According to r2SCAN with spin–orbit coupling, holes in Ag2P2O5F2 (space group C2/c) (remark: The holes are so heavy that they may hop rather than move in bands, which the calculation assumes) has a Seebeck coefficient at 300 K (doping 1e+18 per cm³) of 731 μV/K, a Seebeck coefficient at 300 K (doping 1e+19 per cm³) of 533 μV/K, a Seebeck coefficient at 300 K (doping 1e+20 per cm³) of 336 μV/K and a Seebeck coefficient at 300 K (doping 1e+21 per cm³) of 146 μV/K. At the r2SCAN with spin–orbit coupling level, holes in Sn2Ta2O7 (space group Fd-3m) (remark: The undoped crystal's own electrons and holes change the coefficient by 10 μV/K or more up to 10¹⁸ per cm³ at 900 K, and the second set's often at heavier doping and lower temperature too. Those values hang on the gap, and on giving electrons and holes the same relaxation time. r2SCAN usually makes a gap too narrow. HSE06 gives these bands a gap of 2.27 eV; The holes are so heavy that they may hop rather than move in bands, which the calculation assumes) shows a Seebeck coefficient at 300 K (doping 1e+18 per cm³) of 783 μV/K, a Seebeck coefficient at 300 K (doping 1e+19 per cm³) of 584 μV/K, a Seebeck coefficient at 300 K (doping 1e+20 per cm³) of 386 μV/K and a Seebeck coefficient at 300 K (doping 1e+21 per cm³) of 192 μV/K. According to HSE06 with spin–orbit coupling, holes in CaSeO4 (space group #88) (remark: The holes are so heavy that they may hop rather than move in bands, which the calculation assumes) has a Seebeck coefficient at 300 K (doping 1e+18 per cm³) of 812 μV/K, a Seebeck coefficient at 300 K (doping 1e+19 per cm³) of 614 μV/K, a Seebeck coefficient at 300 K (doping 1e+20 per cm³) of 416 μV/K and a Seebeck coefficient at 300 K (doping 1e+21 per cm³) of 218 μV/K. At the HSE06 with spin–orbit coupling level, holes in CaMg2Ga2N4 (space group #8) shows a Seebeck coefficient at 300 K (doping 1e+18 per cm³) of 722 μV/K, a Seebeck coefficient at 300 K (doping 1e+19 per cm³) of 524 μV/K, a Seebeck coefficient at 300 K (doping 1e+20 per cm³) of 328 μV/K and a Seebeck coefficient at 300 K (doping 1e+21 per cm³) of 146 μV/K. According to r2SCAN with spin–orbit coupling, holes in Ca2BiVO6 (space group #36) has a Seebeck coefficient at 300 K (doping 1e+18 per cm³) of 707 μV/K, a Seebeck coefficient at 300 K (doping 1e+19 per cm³) of 509 μV/K, a Seebeck coefficient at 300 K (doping 1e+20 per cm³) of 310 μV/K and a Seebeck coefficient at 300 K (doping 1e+21 per cm³) of 109 μV/K. According to HSE06 with spin–orbit coupling, free carriers (electrons) in Cu2Nb8O21 (space group #12) has a Seebeck coefficient at 300 K (doping 1e+18 per cm³) of -658 μV/K, a Seebeck coefficient at 300 K (doping 1e+19 per cm³) of -460 μV/K, a Seebeck coefficient at 300 K (doping 1e+20 per cm³) of -263 μV/K and a Seebeck coefficient at 300 K (doping 1e+21 per cm³) of -76 μV/K. According to r2SCAN with spin–orbit coupling, free carriers (electrons) in Tl2P2S6 (space group #71) has a Seebeck coefficient at 300 K (doping 1e+18 per cm³) of -609 μV/K, a Seebeck coefficient at 300 K (doping 1e+19 per cm³) of -412 μV/K, a Seebeck coefficient at 300 K (doping 1e+20 per cm³) of -221 μV/K and a Seebeck coefficient at 300 K (doping 1e+21 per cm³) of -58 μV/K. At the r2SCAN with spin–orbit coupling level, free carriers (electrons) in KNO3 phase IV (remark: The electrons are so heavy that they may hop rather than move in bands, which the calculation assumes) shows a Seebeck coefficient at 300 K (doping 1e+18 per cm³) of -756 μV/K, a Seebeck coefficient at 300 K (doping 1e+19 per cm³) of -557 μV/K, a Seebeck coefficient at 300 K (doping 1e+20 per cm³) of -359 μV/K and a Seebeck coefficient at 300 K (doping 1e+21 per cm³) of -164 μV/K.